First-principles data

non-crystalline Ti₀.₃₈Zr₀.₃₄Ta₀.₂₈O₂.₁₄ by r2SCAN with HSE06's shift (remark: a learned potential made the glass) => calculated Tauc band gap 4.27 eV, refractive index at 633 nm 2.248
non-crystalline Ta₀.₄₂Ti₀.₂₇Zr₀.₂₁Hf₀.₁O₂.₂₁ by r2SCAN with HSE06's shift (remark: a learned potential made the glass) => calculated Tauc band gap 4.41 eV, refractive index at 633 nm 2.202
non-crystalline As₂₇Ge₃₁Se₇.₆Te₃₄.₄ by DFT-HSE06 (remark: a learned potential made the glass) => calculated bandgap without tail states 1.40 eV
amorphous Pb50Hf26La14W10 oxide by DFT-r2SCAN (remark: a learned potential made the glass) => static dielectric constant ε0 21.3
non-crystalline As₄₇Ga₂₁S₂₂Se₁₀ by r2SCAN+rVV10 (remark: a learned potential made the glass) => mass density 4.343 g/cm^3, Young modulus 36.7 GPa, average number of nearest neighbors per atom 3.11, mean bond length 2.417 angstrom, ΔE_form -0.244 eV/atom
non-crystalline As₁₈Sb₁₃Se₁₂.₄Te₅₆.₆ by DFT-HSE06 (remark: a learned potential made the glass) => calculated bandgap without tail states 1.28 eV
non-crystalline Ge₁₇Se₈₃ by DFT-r2SCAN (remark: a learned potential made the glass) => static dielectric constant ε0 7.44
non-crystalline Ge₁₁Sb₁₇Si₆Te₆₆ by r2SCAN with HSE06's shift (remark: a learned potential made the glass; this method failed a lab check: Tauc gap, between like materials) => calculated Tauc band gap 0.733 eV